PBEsol run on CuAu-ordered copper indium diselenide finished: a-axis lattice constant = 4.103 angstrom, unit-cell edge length c = 5.737 angstrom